Simulation summary

Ba$_2$AuTl (P4/mmm)
functional: r²SCAN
formation energy: -0.62 eV/atom

Cs$_2$P$_3$ (Fmmm)
functional: r²SCAN
formation energy: -0.61 eV/atom